Sc3PtO [Pm-3m] by MACE-MPA-0 (machine-learned potential) => lowest q = 0 optical phonon frequency ν_opt (minus sign if imaginary) 21.23 cm⁻¹
NH4At [Imm2] by r2SCAN+D3(BJ) => lowest q = 0 optical phonon frequency ν_opt (minus sign if imaginary) -111.3 cm⁻¹, average ε_∞ 3.155, directionally averaged long-wavelength refractive index 1.776
V5Ru [Cmmm], +1.5% biaxial strain in the (100) plane, other dimensions held by HSE06 => lowest q = 0 optical phonon frequency ν_opt (minus sign if imaginary) 182.6 cm⁻¹
AgCu5 [P4/mmm], -1.5% uniaxial strain along [110] by PBEsol => lowest q = 0 optical phonon frequency ν_opt (minus sign if imaginary) 77.64 cm⁻¹